Computed values

Within r²SCAN+D4, 15R-ZnS (+1.5% isotropic strain within the (0001) plane) is found to have an E(ε) − E(0) of 4.333 meV per atom and a mean in-plane stress σ_∥ (positive = tensile) of 2.344 GPa.
MgTi2O4 spinel (Fd-3m, cubic) (uniaxially strained by -1% along [001]) was studied in PET-MAD-S 1.6 (machine-learned potential), where its E(ε) − E(0) equals 0.381 meV per atom and its uniaxial stress σ (positive in tension) equals -1.138 GPa.
SnSi2 (I41/amd) (+1.6% biaxial strain in the (110) plane, other dimensions held) was studied in DFT (PBEsol), where its E(ε) − E(0) equals 5.734 meV per atom and its mean in-plane stress σ_∥ (positive = tensile) equals 2.422 GPa.
NaCdPO4 (I-4, tetragonal) (+1.5% isotropic strain within the (100) plane) was studied in MACE-MPA-0 (machine-learned potential), where its E(ε) − E(0) equals 1.556 meV per atom and its mean in-plane stress σ_∥ (positive = tensile) equals 1.025 GPa.
AlBN2 (Pm) (+3.6% biaxial strain in the (100) plane) was studied in r²SCAN+rVV10, where its E(ε) − E(0) equals 20.22 meV per atom and its mean in-plane stress σ_∥ (positive = tensile) equals 8.868 GPa.
Within SCAN, AlBNP (P3m1) (-2% uniaxial strain along [1-100]) is found to have an E(ε) − E(0) of 5.508 meV per atom and a uniaxial stress σ (positive in tension) of -7.639 GPa.
Within MACE-MPA-0 (machine-learned potential), Nb8AsP7 (Cmm2) (+1.6% biaxial strain in the (010) plane, other dimensions held) is found to have an E(ε) − E(0) of 10.39 meV per atom and a mean in-plane stress σ_∥ (positive = tensile) of 6.238 GPa.
Zr3GeO8 (I-42m, tetragonal) (sheared by +2.25% between the [001] and [110] axes) was studied in rigid-ion Morse (force field), where its E(ε) − E(0) equals -1.658 meV per atom and its shear stress equals -1.489 GPa.